First-principles data

- InCu2LaO4 (P-3m1, #164), (0001) in-plane biaxial strain of +3%: vdW-DF-C09 E_strained − E_unstrained 13.36 meV/atom, mean in-plane stress σ∥ (positive = tensile) 4.273 GPa
- Hg3BeS4 (I-42m, #121), (001) in-plane biaxial strain of +0.5%: r²SCAN+D3(BJ)-ATM E_strained − E_unstrained 0.221 meV/atom, mean in-plane stress σ∥ (positive = tensile) 0.318 GPa
- beta-ZrBaF6, (001) in-plane biaxial strain of -1.5%: DFT (PBEsol) E_strained − E_unstrained 2.424 meV/atom, mean in-plane stress σ∥ (positive = tensile) -1.716 GPa
- PtV3Hf2 (R-3m, #166), ε_[0001] = +0.75%, uniaxial: PET-OMAD-S (machine-learned potential) E_strained − E_unstrained 0.546 meV/atom, axial stress under uniaxial loading (tensile positive) 1.492 GPa
- Mg2SeTe (R-3m, #166), ε_[1-100] = +0.5%, uniaxial: SOGGA11 E_strained − E_unstrained 0.139 meV/atom, axial stress under uniaxial loading (tensile positive) 0.445 GPa
- WZ InP, +1.5% strain along [1-100], no Poisson relaxation: PBEsol+D3 E_strained − E_unstrained 1.975 meV/atom, axial stress under uniaxial loading (tensile positive) 1.636 GPa
- HgTe (P3221), -2% biaxial strain in the (11-20) plane: DFT (r2SCAN) E_strained − E_unstrained 3.261 meV/atom, mean in-plane stress σ∥ (positive = tensile) -0.850 GPa
- AlScN2 (I41/amd, #141), (110) in-plane biaxial strain of -4.5%: mBEEF E_strained − E_unstrained 77.30 meV/atom, mean in-plane stress σ∥ (positive = tensile) -29.44 GPa
- Bi3SbS3Te3 (Pm, #6), ε_[010] = -1.6%, uniaxial: r²SCAN+D3(BJ) E_strained − E_unstrained 1.704 meV/atom, axial stress under uniaxial loading (tensile positive) -1.134 GPa
- RbCd4P2As (R-3m), +0.5% biaxial strain in the (0001) plane: DFT (PBEsol) E_strained − E_unstrained 0.423 meV/atom, mean in-plane stress σ∥ (positive = tensile) 0.533 GPa
- CdS (R3m, #160), (0001) in-plane biaxial strain of +1.5%: DFT (r2SCAN) E_strained − E_unstrained 3.337 meV/atom, mean in-plane stress σ∥ (positive = tensile) 1.391 GPa
- HgMgTe2 (P-4m2, #115), (001) in-plane biaxial strain of +1%: vdW-DF3-opt1 E_strained − E_unstrained 0.732 meV/atom, mean in-plane stress σ∥ (positive = tensile) 0.340 GPa
- half-Heusler PtTiGe, ε_[110] = +1.5%, uniaxial: r²SCAN+D3(BJ)-ATM E_strained − E_unstrained 2.321 meV/atom, axial stress under uniaxial loading (tensile positive) 2.878 GPa
- GaN, ε_[1-100] = +2.4%, uniaxial: PET-MAD-S 1.6 (machine-learned potential) E_strained − E_unstrained 5.836 meV/atom, axial stress under uniaxial loading (tensile positive) 6.924 GPa
- orthorhombic TiBaO3, [100]–[001] shear strain: +1.12%: rigid-ion Morse (force field) (remark: doubtful) E_strained − E_unstrained 0.655 meV/atom, τ 1.462 GPa
- 2H-WS2 (P63/mmc), +1.5% biaxial strain in the (0001) plane: GFN1-xTB (tight binding) (remark: doubtful: it relaxed to a cell whose proportions differ from the given one's by over 8%) E_strained − E_unstrained 5.551 meV/atom, mean in-plane stress σ∥ (positive = tensile) 3.389 GPa